DFT results

Crystal	Symmetry	Method	Remark	Highest zone-center phonon [cm-1]
rhombohedral CdH12TeO9	R3	r2SCAN	without LO-TO splitting	3421
Sc4Pd3	R-3m	PBEsol	without LO-TO splitting	243
tetragonal Ag4Sc5Si	P4/mmm	HSE06	without LO-TO splitting	270
cubic SnTiCa2O6	Fm-3m	PBEsol	without LO-TO splitting	871